DFT results

RbCoZrSe₃ in P2₁/m by r²SCAN+rVV10 → volume per atom 26 Å^3/atom
CsPa(AsO4)2 in P-3m1 by DFT-r2SCAN → volume per atom 21 Å^3/atom
C20H10F4I2N4 in P-1 by r²SCAN+rVV10 → volume per atom 12 Å^3/atom
Mg₁₄ZnFeO₁₆ in P4/mmm by r²SCAN+U → volume per atom 9 Å^3/atom
LiCaCrF6 in P312 by r²SCAN+U → volume per atom 12 Å^3/atom
Sr₆Sb₃O₂ in I4/mmm by r²SCAN+rVV10 → volume per atom 30 Å^3/atom
Mg₂RhIr in Fm3̄m by DFT-r2SCAN → volume per atom 15 Å^3/atom
V₇Rh in I4/mmm by DFT-r2SCAN → volume per atom 13 Å^3/atom
Ba8SrIn2 in Imm2 by DFT-r2SCAN → volume per atom 53 Å^3/atom
C₁₀H₁₅NO₂S in P2₁ by r²SCAN+rVV10 → volume per atom 9 Å^3/atom
GdScAu2Ge2 in P3m1 by DFT-r2SCAN → volume per atom 20 Å^3/atom
La₆Ni₂Rh in P2₁/c by DFT-r2SCAN → volume per atom 30 Å^3/atom